Computed values

r2SCAN run on Ir (iridium) (Fm-3m), brittle cleavage along a (111) sheet of Fe solutes occupying Ir lattice sites, 3.91 Fe per nm² or 1 per 4 primitive cells of the plane, neutral cell, cut between atomic planes 2.22 Å apart, with Fe in the crystal before cleaving finished: Bader charge on Fe = 0.95 e, nearest Fe–Ir separation = 2.702 Å, magnetic moment on the Fe atom = 3.36 μ_B, expansion perpendicular to the sheet = -0.01 Å
PBEsol ΔSCF on r²SCAN+rVV10 geometries run on pristine monoclinic ZrO2(-111), C atom (bonded to 3 H and N; C-N 1.46 Å) of intact adsorbed Hf(NMe2)4, coverage 0.75 per nm² (remark: not checked against measurements) finished: C 1s CLS referenced to C bonded to 3 H and N in free Hf(NMe2)4, average of 8 like atoms = -0.29 eV
r2SCAN run on one additional S atom incorporated in an amorphous W2N matrix, in one cell, at the most stable site, with nearby atoms W 2.37, W 2.40, W 2.44, W 2.54, W 2.55, N 2.61, N 2.63, W 2.71 Å away (remark: a most stable site has a host atom moved to another place, and a lower one may have been missed; a learned potential made the glass) finished: lowest of the three normal-mode frequencies of sulfur in a rigid host = 294 1/cm, frozen-host S vibrational frequency ν2 (second of three in ascending order) = 348 1/cm, highest of the three normal-mode frequencies of sulfur in a rigid host = 433 1/cm
HSE06 on r²SCAN geometries run on amorphous oxide with a metal composition of In:Ga:Zn = 4:2:3, In atom (bonded to 6 O; 3.97 Å from the defect) at an O vacancy holding one H (charge -1; as H on metal; the missing O was bonded to 3 In and 1 Zn; nearest metals In at 2.0 Å, In at 2.0 Å, Zn at 2.3 Å, In at 2.7 Å and Zn at 3.2 Å) (remark: such values missed their lab check, which had only other elements; a learned potential made the glass; it may ionize in a larger cell; metals trap two of the electrons, and in HSE06 such forms are almost never as stable as charge +1) finished: ¹¹⁵In C_Q = -185 MHz
r²SCAN-D4//ωB97X-D3(BJ) run on the gas-phase protolysis Cu(acac)2 + HN(CH3)2 → Cu(N(CH3)2)(acac) + Hacac, Hacac: acetylacetone (enol), acac: acetylacetonate (remark: the same calculation in ωB97M-V missed its lab check on activation energies; the saddle lies below the separated products) finished: H(TS) − H(separated reactants) at 298 K on the doublet (S = 1/2) surface = 60.4 kJ/mol
r2SCAN run on 4H-SiC (P63mc), Re on C's site, 4H polytype, quasi-cubic (k) C site, charge +1, 2 unpaired electrons, Re relaxed off the site finished: Re–Si distance for the 3 nearest Si atoms among the neighbors of Re and of its initial site = 2.21 Å, Re–Si stretching force constant for the 3 nearest Si atoms among the neighbors of Re and of its initial site = 20.3 eV/Å², minimum rhenium–carbon separation within the combined coordination environment of Re and its starting site = 2.36 Å, stretching constant k(Re–C) for the nearest C among atoms neighboring Re or its starting site = 4.2 eV/Å², d(Re–C) for the 2nd–3rd closest C neighboring Re or its starting site = 2.39 Å, longitudinal force constant between Re and each of the 2nd to 3rd nearest C atoms neighboring it or its starting site = 2.9 eV/Å²
r²SCAN+rVV10//rev-vdW-DF2 run on the reaction Ni(CH3N(CH2)CH2CH2N(CH3)CH3)* → Ni* + CH3N(CH2)CH2CH2N(CH3)CH3* on Al-terminated Ni2Al3(10-11) (remark: the same calculation in rev-vdW-DF2 missed its lab check; the surface itself rearranges) finished: forward barrier Ea,fwd, referenced to the adsorbed reactant = 1.20 eV
LC-ωPBE-D3(BJ)/SMD//B3LYP-D4 run on H2C2O4-mediated scission of the Zr–O bond of the ZrO2 cluster model Zr(OH)3-OZr(OH)3 in water, 3 further explicit waters, etchant at 1 mol/L, a path on which the metal first binds the new group (remark: this method missed its lab check; the metal has fewer neighbors than in many solids, so may react far more easily than its film; the metal may hold too few waters; ωB97M-V's barriers on metals are below measured ones; forms with a further bridge, which can be much lower, were left out) finished: largest free energy barrier at 25 °C measured from the reactants or any preceding on- or off-pathway minimum = 50.3 kJ/mol, log10 of the reaction rate per bond in 1/s from the Eyring equation at 25 °C with 1 M etchant = 4.0
optB88-vdW//rev-vdW-DF2 run on RhCl3* → RhCl2* + Cl* on Rh(111) already carrying 7.0 × 10¹⁴ CH3/cm², 1.01 nm² cell (remark: the same calculation in rev-vdW-DF2 missed its lab check on clean surfaces' barriers; the saddle has no imaginary mode on a rigid slab) finished: forward barrier Ea,fwd, referenced to the adsorbed reactant = 0.58 eV, ETS relative to the gas-phase reactant = -3.14 eV
r²SCAN+rVV10 run on GaN(0001), with OH on three in four of the top Ga atoms and H2O on the rest, band of the O-H stretch of weakly hydrogen-bonded OH bonded to Ga (the lower in wavenumber of 2 such; 5 modes per cell), 1.0 nm² cell (remark: the slab has an unscreened polarization field; rough for a hydrogen-bonded group) finished: anharmonicity-corrected wavenumber (Morse model) = 3473 1/cm
transition-state theory on r²SCAN+rVV10 run on GeSe2 in non-crystalline form, reaction Ge-Se + NH3 → Ge-NH2 + H-Se of one molecule with one Ge-Se bond, at one 2.35 Å bond picked as typical, with the attacked Ge bonded to 4 Se, and the leaving Se to 2 Ge at an angle of 107° to the bond (remark: not checked against measurements; a learned potential made the glass; the highest of 2 saddles; no tunnelling or back reaction) finished: log10(A/s⁻¹) at 25 °C (ZPE term included in A) = 14.7, log10(k/s⁻¹) at 400 °C, with the molecule already next to the bond = 3.5, log10 of the number of reactions per bond per second at 400 °C when equilibrated with the gas at 1 bar = -3.4, log10(A/s⁻¹) at 400 °C (ZPE term included in A) = 13.3, log10(k/s⁻¹) at 900 °C, with the molecule already next to the bond = 7.3, log10 of the number of reactions per bond per second at 900 °C when equilibrated with the gas at 1 bar = 0.4
r²SCAN+rVV10 run on amorphous SiO2 with 4.1 OH per nm², reaction O-H* + O-Sn(OMe)3* → (O)2Sn(OMe)2* + MeOH (later ligand exchange; following O-H* + Sn(OMe)4 → O-Sn(OMe)3* + MeOH; the grafted Sn is bonded to one O and one OH of the surface), 1.45 nm² cell (remark: one patch of a glass that a learned potential made) finished: saddle-point distance R(H···O) of the bond formed in the reaction = 1.32 Å, saddle-point distance R(O···H) of the bond broken in the reaction = 1.13 Å, saddle-point distance R(Sn···O) of the bond broken in the reaction = 2.08 Å, TS imaginary frequency (lower bound) = 547 1/cm
B2GP-PLYP-D3(BJ)//ωB97X-D3(BJ) run on gas-phase dissociation La(NH2)(OEt)2 → La(NH2)(OEt) + OEt (remark: not checked against measurements; a structure keeps a stray imaginary mode) finished: bond cleavage energy at 0 K = 4.68 eV
HSE06 run on pseudomorphic Al0.25Ga0.75N on GaN(0001), Al atom (bonded to 3 N at 1.85 to 1.86 Å; 2.0 Å from the defect's centre; 3.5 Å into the Al0.25Ga0.75N from the interface at the N face (000-1) of GaN) at an N vacancy (charge +1; 4.1 Å into the Al0.25Ga0.75N from the interface at the N face (000-1) of GaN) in a stack (remark: one small model of the interface; the alloy is an ordered stand-in) finished: ground-state intrinsic atomic orbital charge q_IAO of Al = 0.99 e
PBE0-D3(BJ)/SMD//B3LYP-D4 run on aqueous Ge(OH)3-OSiH3 + H3PO4 reaction (Ge–O cleavage, SiGe oxide cluster model), no further explicit waters, etchant at 1 mol/L, associative path (remark: this method missed its lab check; the change with temperature is unreliable) finished: log10 of the reaction rate per bond in 1/s from the Eyring equation at 80 °C with 1 M etchant = 5.0, log10 of the reaction rate per bond in 1/s from the Eyring equation at 160 °C with 1 M etchant = 4.6
HSE06 on r²SCAN geometries run on amorphous InGaO_x (In/Ga = 3/1), O atom (of a hydroxyl; neighbours In at 2.16 Å (which has 6 O), In at 2.24 Å (4 O); H at 0.973 Å; 0.97 Å from the defect) at interstitial H (charge -1; as a hydroxyl; nearest metals In at 2.5 Å, Ga at 2.7 Å, In at 2.8 Å, In at 2.8 Å and In at 3.1 Å) (remark: such values missed their lab check; a learned potential made the glass; metals trap two of the electrons, and in HSE06 such forms are almost never as stable as charge +1) finished: ¹⁷O C_Q = -6.54 MHz, asymmetry parameter η of the electric field gradient tensor = 0.49